Calculated properties

Crystal, System, Functional, Remark, "sum of the infrared intensities of their stretching vibrations before the step, for light polarized along the surface normal [km/mol]"
"SiO2(101) (α-cristobalite, 4.9 single silanols/nm²)", "those unreacted O-H bonds that were held in place (1 per cell) around the step In-O-H* + HfCl4 → In-O-HfCl3* + HCl (earlier: InMe3 binds at O-H and loses Me as CH4, then H2O replaces the grafted group's Me with OH, releasing CH4 (twice)), 1.6 nm² cell", finite-field PBEsol, not checked against measurements; another conformer than in r2SCAN+rVV10; each bond is taken as a local mode, 16
(110)-oriented silicon with hydrogen surface termination outside the reaction site, "those unreacted Ge-H bonds that were held in place (1 per cell) around the step SiH2Cl* → SiH* + HCl(g) (at two bonded surface atoms (Ge-SiH2Cl and Ge-H)), 1.3 nm² cell", finite-field PBEsol, not checked against measurements; each bond is taken as a local mode, 9